{"formula": "hydroxylated rutile SnO2(110), with 4.7 terminal OH and 4.7 bridging OH per nm²", "case": "ordered monolayer of the aminosilane C16H37NSi (O-H* + R-SiMe2(NMe2) → O-SiMe2R* + HNMe2, R = dodecyl)", "xc": "optB88-vdW on rev-vdW-DF2 geometries", "remark": "not checked against measurements; sensitive to the slab's thickness; a small difference, which magnifies errors", "reaction energy per added molecule (on going from 2.33 to 3.11 per nm², negative if favourable) [eV]": -0.5}
{"formula": "amorphous InGaZnO4 with 6.9 OH/nm²", "case": "band of the bend of OH bonded to two Zn (the higher in wavenumber of 2 such; one mode per cell) at the reacting site after the step O-H* + O-WF5* → (O)2WF4* + HF (earlier: WF6 binds at O-H and loses F as HF), in-plane cell area of 1.2 nm²", "xc": "r2SCAN+rVV10", "remark": "such values missed their lab check in r2SCAN+rVV10; one small patch, and a learned potential made the glass; the product may have lower forms", "harmonic wavenumber [cm-1]": 941, "harmonic wavenumber with D in place of H [cm-1]": 696}
{"formula": "low-cristobalite SiO2(101) carrying 4.9 single (Q³) SiOH groups per 100 Å²", "case": "reaction O-ZrI3* + NH3 → O-ZrI2(NH2)* + HI (co-reactant's ligand exchange; following O-H* + ZrI4 → O-ZrI3* + HI; the grafted Zr is bonded to one O and one OH of the surface), in-plane supercell area of 1.63 nm²", "xc": "HSE06-D3(BJ)//r2SCAN+rVV10", "calculated gap of the thin slab with its surface states (before the step) [eV]": 3.68, "highest occupied level of the slab (before the step, relative to vacuum) [eV]": -7.29, "lowest unoccupied level of the slab (before the step, relative to vacuum) [eV]": -3.61, "calculated gap of the thin slab with its surface states (at the transition state) [eV]": 3.91, "calculated gap of the thin slab with its surface states (after the step, with any gaseous product gone) [eV]": 4.23, "highest occupied level of the slab (after the step, with any gaseous product gone, relative to vacuum) [eV]": -7.33}
{"formula": "freestanding (0001)-oriented film of wurtzite AlN (P63mc, 6 cation layers thick)", "case": "2×2 surface unit cell (33 Å²) with 2 each of NH2⁻ and H⁺ adsorbed on the positive and negative sides, respectively", "xc": "LDA on r2SCAN+rVV10 geometries", "remark": "not checked against measurements; unsure, as the film's gap is nearly or fully closed in r2SCAN+rVV10; includes the effect of the field from its faces' net charge; the bare film is only metastable", "energy change from the bare film (per pair of charges put on the faces, taking up NH3, negative if favorable) [eV]": -5.221}
{"formula": "ScF3(100) at its fivefold site", "case": "reaction Sc* + 3 F* + 2 Hacnac(g) → Sc vacancy + ScF(acnac)2(g) + 2 HF(g) (acnac = 4-iminopent-2-en-2-olate) at a top Sc atom (originally bonded to 5 F), 1.62 nm² cell", "xc": "HSE06-D3(BJ)//r2SCAN+rVV10", "remark": "r2SCAN+rVV10 missed its lab check on which materials etch; includes a rearrangement of the surface; the vacancy's form may be peculiar to r2SCAN+rVV10", "overall reaction energy per atom removed [eV]": 5.11}
{"formula": "the aqueous cleavage of the Si-Cl bond of Si(SiH3)3-Cl (a cluster model of silicon after a halogen's etch) by HF", "case": "6 further explicit waters, etchant at 1 mol/L, associative path", "xc": "B3LYP-D4/C-PCM", "remark": "this method missed its lab check; rough, as its top isn't a saddle", "Gibbs energy rise at 25 °C (between the two points that set ωB97M-V's barrier) [kJ/mol]": 38.2}
{"formula": "wurtzite ZnO", "case": "N–vacancy complex (N_O–V_Zn), net spin moment: 1 μB for charge +2, 2 μB for charge +1", "xc": "HSE06 hybrid DFT", "remark": "one charge is never the lowest (negative U); the same atoms are lower as another defect; it has rearranged away from the named sites; one vibration describes it poorly; such values missed their lab check", "effective phonon energy (charge +2, along the +2/+1 configuration coordinate) [meV]": 61, "effective phonon energy (charge +1, along the +2/+1 configuration coordinate) [meV]": 26}
{"formula": "gaseous LaEt3", "case": "name: triethyllanthanum", "xc": "binary-encounter-Bethe (BEB) theory on Hartree-Fock orbitals with an ωB97M-V threshold", "remark": "not checked against measurements", "electron-impact ionization rate coefficient (Maxwellian electrons, kT = 2 eV) [m³/s]": 1.8e-15, "electron-impact ionization rate coefficient (Maxwellian electrons, kT = 3 eV) [m³/s]": 9.6e-15, "electron-impact ionization rate coefficient (Maxwellian electrons, kT = 5 eV) [m³/s]": 4.5e-14, "electron-impact ionization rate coefficient (Maxwellian electrons, kT = 10 eV) [m³/s]": 1.9e-13}